DFT results

Ca3SnH2 (No. 63) was studied in HSE06, where its total magnetic moment per atom equals 0.00 Bohr magnetons per atom.
LaTh2BiSb2 (No. 164) was studied in r2SCAN, where its total magnetic moment per atom equals 0.00 Bohr magnetons per atom.